| compound | space group | method | remark | result |
|---|---|---|---|---|
| SrGaO(BO3) | No. 56 | r2SCAN meta-GGA | - | electron effective mass 0.52 electron masses |
| Sc5Rh4Al | P4/mmm | r2SCAN meta-GGA | - | plasma frequency 3.71 eV; rms Fermi velocity 5.16 ×10⁵ m/s; resistivity times mean free path 19.7 ×10⁻¹⁶ Ω m²; lowest plasma frequency 3.41 eV; highest plasma frequency 3.85 eV; resistivity times mean free path along best axis 17.2 ×10⁻¹⁶ Ω m² |
| MgScGaO4 | Imma | r2SCAN meta-GGA | - | calculated band gap 3.6 eV |
| Hf8Fe2Pt | No. 12 | r2SCAN meta-GGA | - | magnetic moment 0.0 μB per atom |
| RbBi3O4Cl2 | Amm2 | HSE06 hybrid DFT | - | calculated least direct gap 3.69 eV; calculated band gap with spin-orbit coupling 3.18 eV; calculated least direct gap with spin-orbit coupling 3.39 eV |
| K2LiPaTe4 | P2/m | r²SCAN with spin–orbit coupling | - | valence spin splitting 0.00 meV; valence spin splitting coefficient α 0.00 eV Å; conduction spin splitting 0.00 meV; conduction spin splitting coefficient α 0.00 eV Å |
| HfCoIrGa | No. 216 | r2SCAN meta-GGA | - | states at the Fermi level per eV per atom of its element (Hf 5d) 0.29; states at the Fermi level per eV per atom of its element (Co 3d) 0.25; states at the Fermi level per eV per atom of its element (Ir 5d) 0.24; states at the Fermi level per eV per atom of its element (Ga 4s) 0.021; states at the Fermi level per eV per atom of its element (Ga 4p) 0.20 |
| Rb3MnGe2Br9 | No. 164 | r²SCAN+U+rVV10 | - | calculated least direct gap 2.15 eV |
| Ag3Au4Sn | No. 139 | r2SCAN meta-GGA | - | mean interband ε2 from 800 to 2500 nm 39 |
| Na2LiCdBr5 | No. 36 | r²SCAN+rVV10 shifted to the HSE06 gap | - | onset of direct absorption at 1 per μm 4.41 eV; calculated onset above band gap 0.28 eV; onset of direct absorption at 10 per μm 4.97 eV; direct absorption at 589 nm 0.00 per μm; efficiency of an ideal solar cell 0.5 μm thick by direct absorption 0.0 % |
| Sr3Ag7Al2 | No. 166 | r2SCAN meta-GGA | - | reflectance (450 nm) 68 %; reflectance (550 nm) 73 %; reflectance (633 nm) 77 %; reflectance (650 nm) 77 % |
| TaW | No. 221 | r2SCAN meta-GGA | - | states at Fermi level with spin-orbit coupling 0.79 per eV per atom; cohesive energy with spin-orbit coupling 7.65 eV/atom |
| CsCO2N5 | C2/c | r2SCAN meta-GGA | - | mean Bader basin volume (Cs) 37.9 Å³; mean Bader basin volume (C) 6.1 Å³; mean Bader basin volume (O) 15.8 Å³; mean Bader basin volume (N) 13.1 Å³ |
| Sc3NiGa3 | No. 12 | r2SCAN meta-GGA | - | interband ε2 (3 eV) 10; interband ε2 (5 eV) 10 |
| KBr2F11 | No. 140 | HSE06 hybrid DFT | - | calculated band gap 4.5 eV |
| Sr5SnSe6 | No. 12 | r²SCAN+rVV10 | - | bulk modulus 48 GPa |
| Ta2CrMn8Al | No. 8 | r2SCAN meta-GGA | - | states at the Fermi level per eV per atom of its element (Ta 5d) 0.62; states at the Fermi level per eV per atom of its element (Cr 3d) 0.67; states at the Fermi level per eV per atom of its element (Mn 3d) 0.51; states at the Fermi level per eV per atom of its element (Al 3p) 0.17 |
| ScWN3 | No. 11 | r²SCAN with spin–orbit coupling | - | valence spin splitting 0.00 meV; valence spin splitting coefficient α 0.00 eV Å; conduction spin splitting 0.00 meV; conduction spin splitting coefficient α 0.00 eV Å |
| C14H20N2S2 | P21/c | r²SCAN+rVV10 | - | field gradient Vzz (N) -8.01 ×10²¹ V/m²; field gradient's asymmetry (N) 0.04; quadrupole coupling size (N) 3.96 MHz; highest NQR line (N) 3.00 MHz; field gradient Vzz (S) 15.3 ×10²¹ V/m²; field gradient's asymmetry (S) 0.44 |
| RbTlGe2F6 | No. 15 | r2SCAN meta-GGA | - | energy above hull 99 meV/atom; cohesive energy 3.95 eV/atom; density 4.46 g/cm³; formation energy with spin-orbit coupling -2.341 eV/atom |
| AgCuF6 | No. 148 | r2SCAN meta-GGA | - | mean Bader charge (Ag) 1.67 e; mean Bader charge (Cu) 1.77 e; mean Bader charge (F) -0.57 e |
| HfNiRhPt | No. 47 | r2SCAN meta-GGA | metallic, and in good metals electrons carry most of the heat | bulk over shear modulus 1.96; longitudinal sound speed 5.01 km/s; transverse sound speed 2.76 km/s; mean sound speed 3.08 km/s; Debye temperature 374 K; minimum lattice thermal conductivity 0.98 W/(m K) |
| ScZr3Sn2 | P-4m2 | r2SCAN meta-GGA | - | elastic constant (C11) 126 GPa; elastic constant (C12) 91.1 GPa; elastic constant (C13) 62.9 GPa; elastic constant (C33) 208 GPa; elastic constant (C44) 41.8 GPa; elastic constant (C66) 83.1 GPa |
| MgNbPd2 | No. 123 | r2SCAN meta-GGA | - | unscreened plasma energy of free electrons 5.32 eV; least unscreened plasma energy over polarisations 4.78 eV; lowest plasmon 10.54 eV; plasmonic quality −ε1/ε2 at 633 nm 0.47; sunlight absorbed by an opaque piece 35 %; daylight through a 10 nm film 27 % |